Simulation summary

YZr3Al8 [P3m1], Ti substituting for Zr (next to 12 Al, 3 Y and 1 Zr), 16.7% Ti by PBEsol => density of states within about 0.4 eV of the Fermi energy 0.446 states/eV per atom
Ag2Cu2Al [P3m1] by r²SCAN => density of states within about 0.4 eV of the Fermi energy 0.279 states/eV per atom
Rh14SiGe [No. 42] by PBEsol => density of states within about 0.4 eV of the Fermi energy 1.272 states/eV per atom, ΔE_mix vs. Pmm2 Rh7Ge and Pmm2 Rh7Si -0.376 meV/atom
AgF [P63/mmc] by PBEsol => density of states within about 0.4 eV of the Fermi energy 0.534 states/eV per atom
V2Co3NiSi6 [No. 160], neutral Si vacancy (Vac(Si)) (site 3 of 6), cell size N_atoms = 36 by BEEF-vdW => density of states within about 0.4 eV of the Fermi energy 0.504 states/eV per atom
CaHg2 [P6/mmm], neutral Hg-on-Ca antisite, 36-atom cell by r²SCAN => density of states within about 0.4 eV of the Fermi energy 0.452 states/eV per atom
Zr3Ge [No. 82], substitutional Nb on the Zr site (Nb(Zr)) (13-fold site), 4.17% Nb-doped by PBEsol => density of states within about 0.4 eV of the Fermi energy 0.954 states/eV per atom
LaYNiCu [No. 38] by HISS => density of states within about 0.4 eV of the Fermi energy 0.644 states/eV per atom
Pd2SeS3 [P21], As substituting for Se, 1 in 4 by r²SCAN => density of states within about 0.4 eV of the Fermi energy 0.220 states/eV per atom
TaW3S6Se2 [No. 25] by HSE06+D3(BJ) => density of states within about 0.4 eV of the Fermi energy 0.155 states/eV per atom
CsRbCd2SbAs [Imm2] by PBEsol+D3(BJ) => density of states within about 0.4 eV of the Fermi energy 0.118 states/eV per atom
Sn6Ge5Si [No. 156], substitutional Ga on the Ge site (Ga(Ge)) (site 2 of 5), sublattice concentration 1/15 by optB86b-vdW => density of states within about 0.4 eV of the Fermi energy 0.142 states/eV per atom
A15 V3Pt [No. 223] by r2SCAN+SOC => density of states within about 0.4 eV of the Fermi energy 1.133 states/eV per atom
Ni4Au2Si7 [No. 12] by rMS-RPBEl => density of states within about 0.4 eV of the Fermi energy 0.187 states/eV per atom
Sc10Sb3Te3 [P-62m], Bi substituting for Sc (next to 3 Sb, 2 Sc and 3 Te), 1 in 20 by mBEEF => density of states within about 0.4 eV of the Fermi energy 0.754 states/eV per atom
Y2Ni3ZnGa4 [P-4m2], neutral Zn-on-Ni antisite (4-fold site), 30-atom cell by r²SCAN => density of states within about 0.4 eV of the Fermi energy 0.541 states/eV per atom